formula	space group	case	method	remark	result
NbMoSSe3	Pmm2	-	r2SCAN+D3(BJ)	-	DOS within ~0.4 eV of EF 0.453 states/eV per atom
La2PdAgGe2	P-6m2	(11-20) face, 4.4 Å thin film	HISS	doubtful: it includes the strain energy of another functional's geometry	surface formation energy 1.15 J m⁻²